We ran r2SCAN on orthorhombic Ta2Sc5N8 (Cmcm) and found that its volume is 11.2 Å³/atom. We ran r2SCAN on orthorhombic Sn7TiO16 (Immm) and found that its volume is 11.9 Å³/atom. When triclinic Al4LaC3N (P-1) is calculated with r2SCAN, the volume is 12.4 Å³/atom. When CaNiO3 (Pnma) is calculated with r2SCAN, the volume is 11.0 Å³/atom. When rhombohedral MgLiB15C3N12 (R-3) is calculated with r2SCAN, the volume is 9.4 Å³/atom. When orthorhombic AuAgNa2O2 (Fmmm) is calculated with HSEsol, the volume is 16.7 Å³/atom. When rhombohedral IrLa2 (R-3m) is calculated with r2SCAN, the volume is 33.0 Å³/atom. When tetragonal RhBa2H2 (I4/mmm) is calculated with r2SCAN+rVV10, the volume is 24.6 Å³/atom. We ran r2SCAN on tetragonal AlNaGe2P4 (I-4) and found that its volume is 21.8 Å³/atom. When trigonal Sn6GaCa7KTe7O42 (P3) is calculated with r2SCAN+rVV10, the volume is 13.4 Å³/atom. We ran PBEsol on tetragonal Co7Er3CaSi7 (P4/nmm) and found that its volume is 14.7 Å³/atom. We ran r2SCAN+rVV10 on W3TeS5 (Cm) and found that its volume is 19.6 Å³/atom. We ran r2SCAN+rVV10 on tetragonal Al4CdAs4Te (I-4) and found that its volume is 24.8 Å³/atom. When tetragonal Mo8N5 (P-4m2) is calculated with r2SCAN, the volume is 11.5 Å³/atom. We ran r2SCAN on Co4Ni5Ga (Cmmm) and found that its volume is 10.9 Å³/atom. We ran r2SCAN on tetragonal Hg3Fe10Mn4 (P-4m2) and found that its volume is 14.4 Å³/atom.